Calculated properties

| formula | space group | theory | result |
|---|---|---|---|
| La2Be2O5 | C2/c, No. 15 | HSE06 | theoretical bandgap energy 5.75 eV |
| CrB-type ScSi | Cmcm | r²SCAN | modulus of rigidity (G) 76 GPa; modulus of elasticity 184 GPa |
| AsSe2 | P21 | r²SCAN+rVV10 | modulus of rigidity (G) 11 GPa; modulus of elasticity 28 GPa |
| Ba3Sc(CO3)F7 | Cmcm, No. 63 | r²SCAN | modulus of rigidity (G) 23 GPa; modulus of elasticity 60 GPa |